SrTe4Y2 (Pnma) was studied in hybrid DFT (HSE06), where its theoretical minimum vertical gap between the valence and conduction bands equals 1.45 eV and its theoretical band gap including spin-orbit coupling equals 1.24 eV.

Y2VO5 (C2/c) was studied in r2SCAN+U, where its theoretical minimum vertical gap between the valence and conduction bands equals 1.20 eV.

AlF2IO3 (P6_3) was studied in hybrid DFT (HSE06), where its theoretical minimum vertical gap between the valence and conduction bands equals 4.31 eV.

Within DFT (r2SCAN), LaPtNbO6 (P21/c) is found to have a theoretical minimum vertical gap between the valence and conduction bands of 1.77 eV.